Simulation summary

We ran PBEsol on monoclinic CaY3Bi4 (P2/c) and found that its bulk modulus B0 is 52 GPa.
We ran N12 on rhombohedral Fr3Ag3Sb2 (R-3m) and found that its bulk modulus B0 is 15 GPa.
When tetragonal Mg3AuAg2 (P4/mmm) is calculated with PET-OMAD-S (machine-learned potential), the bulk modulus B0 is 72 GPa.
We ran SOGGA11 on orthorhombic Mg2Cd2S3Se (Pmmm) and found that its bulk modulus B0 is 78 GPa.